| compound | space group | theory | remark | result |
|---|---|---|---|---|
| 51R-SiC | - | DFT-r2SCAN | One structure of this formula that might lie lower, SiC (a second form in space group R3m, with 98 atoms in its primitive cell), went uncalculated, so the energy above the hull may be too low | energy above hull 0.0 meV/atom |
| SrZrP2O8 | P-3m1 | DFT-r2SCAN | - | elastic constant (C11) 180 GPa; elastic constant (C12) 86.6 GPa; elastic constant (C13) 32.3 GPa; elastic constant (C33) 97.6 GPa; elastic constant (C44) 50.8 GPa; elastic constant (C14) 21.2 GPa |
| Pb5O4(SO4) | P21/c | r2SCAN shifted to the HSE06 gap | - | onset of direct absorption at 1 per μm 3.72 eV; calculated onset above band gap 0.28 eV; onset of direct absorption at 10 per μm 4.05 eV; direct absorption at 589 nm 0.00 per μm; efficiency of an ideal solar cell 0.5 μm thick by direct absorption 0.7 % |
| InRhNi2B | P4/mmm | DFT-r2SCAN | - | field gradient Vzz (In) 6.08 ×10²¹ V/m²; field gradient's asymmetry (In) 0.00; quadrupole coupling size (In) 113 MHz; highest NQR line (In) 18.9 MHz; field gradient Vzz (B) -0.10 ×10²¹ V/m²; field gradient's asymmetry (B) 0.00 |
| InCoSb | F-43m | DFT-r2SCAN | - | permittivity at 633 nm (ε1) 7.5; permittivity at 633 nm (ε2) 24 |
| Rh4CaSr2Sb3 | P-4m2 | DFT-r2SCAN | - | wavelength (dip in reflectance) 740 nm; reflectance (dip in reflectance) 47 % |
| Gd6PoO12 | R-3 | DFT-r2SCAN | - | magnetic moment 0.0 μB per atom |
| ZnK2Po2 | Ibam | r2SCAN + SOC | - | valence spin splitting 0.00 meV; valence spin splitting coefficient α 0.00 eV Å; conduction spin splitting 0.00 meV; conduction spin splitting coefficient α 0.00 eV Å |